Crystal, Space group, Case, Theory, Remark, Result
yttrium- and titanium-doped Pca2_1 HfO2 with the two dopants on 6.25% and 3.12% of the cation sites respectively and 1.56% of the O sites vacant for charge compensation, -, "stress-free, one quasi-random Hf29Y2TiO63 cell, uniform polarization reversal through the tetragonal structure", LDA, the same calculation in r2SCAN+rVV10 missed its lab check; the tetragonal structure is distorted; real films switch at far lower fields, "intrinsic coercive field for forward switching, from the steepest slope of the energy path 13.2 MV/cm; Ec (intrinsic, max. path slope, backward) 18.7 MV/cm"
"Si-terminated YSi(110) surface, CrB structure type, atomically flat and clean", -, "cut with its top layer 0.60 Å above the next (Si) layer, primitive surface cell", r2SCAN + Boltzmann transport, this method missed its lab check on pure metals, "1 − p, with p the Fuchs specularity parameter (0 for specular reflection) 0.585; (ρ_film − ρ0)·t/2 for a thick film with two identical surfaces, averaged over current directions 17.50 μΩ cm nm; surface-scattering contribution to the resistivity–thickness product per surface, thick-film limit, current along [001] 1.52 μΩ cm nm; surface-scattering contribution to the resistivity–thickness product per surface, thick-film limit, current along [1-10] 33.52 μΩ cm nm; fraction of drift momentum lost in electron scattering, 1 - p, before relaxation (0 if specular) 0.584; resistivity increase due to surface scattering times film thickness, per surface, for thick films with specularity set to zero 29.92 μΩ cm nm"
layered perovskite Sr3Ti2O7 (Ruddlesden-Popper type) with Sn occupying 2 of the Ti sites in every 2 formula units, -, "lowest arrangement found, stress-free, space group P21/m", DD-PBE0 on r2SCAN+rVV10 geometries, not checked against measurements, computed bandgap energy 5.47 eV
"methylated amorphous SiO2 as a model for SiOCH, with 2.8 Si–CH3 nm⁻² and 1.4 OH nm⁻²", -, "reaction O-H* + SiH(NMe2)3 → O-Si(NMe2)3* + H2 (SiH(NMe2)3 = tris(dimethylamino)silane), 1.45 nm² cell", r2SCAN+rVV10, this method missed its lab check on barriers; one patch of a glass that a learned potential made; the slab may have a lower form, activation energy Ea referenced to the adsorbed state 1.79 eV; apparent barrier (transition state vs. separated reactants) 0.91 eV
reaction cod* + O* → cyclo[CH2CH2CHCHCH2CHCHCH]* + OH* on Rh(111), -, "cod: 1,5-cyclooctadiene", harmonic transition-state theory on rev-vdW-DF2, this method missed its lab check on barriers, "log10 k_fwd (s⁻¹ per site, unit coverages) at 200 °C 3.6; log10 k_fwd (s⁻¹ per site, unit coverages) at 300 °C 5.3; log10 k_fwd (s⁻¹ per site, unit coverages) at 400 °C 6.5; log10 of the backward rate constant in site⁻¹ s⁻¹ at 300 °C and unit coverages 1.7"
W(100) without adsorbates, -, "one impact of a neutral 25 eV He atom, incident along the normal, on a line that passes 0.19 Å from W 1.5 Å below the top and 0.21 Å from W 4.7 Å below the top, slab at 0 K, depths below the host's highest atom, negative above it", r2SCAN molecular dynamics, "one trajectory, not a mean", E_kin of the projectile at 11.1 fs 1.43 eV; E_kin of the projectile at 13.7 fs 18.19 eV; E_kin of the projectile at 17.8 fs 22.02 eV; E_kin of the projectile at 19.8 fs 22.69 eV; E_kin of the projectile at 21.8 fs 22.99 eV; E_kin of the projectile at 25.6 fs 23.21 eV
an isolated pair of neutral Sr and Re atoms, -, "lowest electronic state found, head-on collision, by centre-of-mass energy", scalar-relativistic Hartree-Fock, not checked against measurements, distance of closest approach at 300 eV 0.948 angstrom; distance of closest approach at 1000 eV 0.700 angstrom; distance of closest approach at 3000 eV 0.515 angstrom
gaseous SiH2F2, -, name: difluorosilane, CCSD(T)//ωB97X-D3(BJ), -, vertical ionisation energy (VIE) 13.09 eV; adiabatic ionization potential 12.12 eV
amorphous In2O3, -, "O atom (bonded to 3 In; 1.69 Å from the defect) at interstitial H (charge -1; as a hydroxyl; nearest metals In at 2.2 Å, In at 2.4 Å, In at 2.5 Å, In at 3.0 Å and In at 3.4 Å)", r2SCAN, "such values missed their lab check; a learned potential made the glass; it may ionize in a larger cell; metals trap two of the electrons, and in HSE06 such forms are almost never as stable as charge +1", ¹⁷O quadrupole coupling constant (C_Q) 5.63 MHz; EFG asymmetry parameter η 0.50
"free-standing Hf0.5Zr0.5O2 slab (parent phase: monoclinic P21/c, orientation: (001), cation layers: 6)", -, "Hf and Zr in alternate planes, with 2 × (O replaced by 2 F) on each face per 27 Å² cell", LDA on r2SCAN+rVV10 geometries, not checked against measurements, "surface energy per unit area (mean of both faces, relative to the crystal and free HF and H2O at 0 K) -1.03 J m-2; ΔE vs. bulk m-phase (P21/c) and free HF and H2O at 0 K -285.1 meV per cation; total energy of the corresponding bulk phase relative to the bulk m-phase (P21/c) 0.3 meV per cation; reaction energy relative to the bare film per O replaced by 2 F, consuming HF and releasing H2O (negative if favorable) -2.438 eV; vacuum-level difference ΔE_vac between the two sides (absolute value) 0.02 eV"
zinc-blende indium phosphide, "F-43m, no. 216", point defect Ir_{In}, r2SCAN+rVV10 with HSE06 band edges, such peaks were too low in GaN, peak emission energy Eem for hole capture at charge 0 (if radiative) 0.58 eV
polar orthorhombic (Pca21) ZrO2 with Ge on 6.25% of the cation sites, -, "(111) film at +1% biaxial strain, one quasi-random Zr30Ge2O64 cell, uniform polarization reversal through the tetragonal structure", r2SCAN+rVV10, not checked against measurements, "ferroelectric switching energy barrier 20.2 meV per formula unit; ΔE(reversed − initial), same dopant site occupancy 14.8 meV per formula unit; Psp (half the switching charge along c) 40.5 μC cm⁻²; projection of the spontaneous electric polarisation onto the film normal 23.4 μC cm⁻²"
B20 cobalt monosilicide, -, -, r2SCAN+rVV10//rev-vdW-DF2, not checked against measurements, "Gibbs energy of formation, harmonic approximation, 200 °C -0.500 eV/atom; Gibbs energy of formation, harmonic approximation, 300 °C -0.498 eV/atom; Gibbs energy of formation, harmonic approximation, 400 °C -0.496 eV/atom"
Sn single atom + V_S(top) in free-standing 1H-MoS2 monolayer, -, where it lands from above, r2SCAN+rVV10, this method missed its lab check, z coordinate relative to the sheet's mid-plane 2.35 angstrom
nickel monoaluminide, "Pm-3m, no. 221", "freestanding (100) thin film (t = 0.72 nm), 5 atomic layers, both faces Al-terminated, with 6.1 F atoms/nm² adsorbed in an ordered layer on the top face, 300 K, current along [011]", PBEsol on rescaled r2SCAN geometries, not checked against measurements; for the clean film: a slightly lower magnetic state may exist, ballistic conductance relative to the clean film along the same crystal direction 0.662
the gas-phase dissociative ionization e⁻ + Cu(OMe)2 → Cu(OMe)⁺ + OCH3 + 2 e⁻, -, -, r2SCAN-D4//ωB97X-D3(BJ), not checked against measurements, thermochemical threshold Eth(0 K) 11.29 eV